{"compound": "hexagonal boron nitride", "system": "B_{N}–B_{N} complex, at the measured lattice, charge +1, spin 1/2, about Cs symmetry", "method": "DD-PBE0 on HSE06 geometries", "net spin on all the B atoms [electrons]": 0.66, "net spin on all the N atoms [electrons]": 0.34}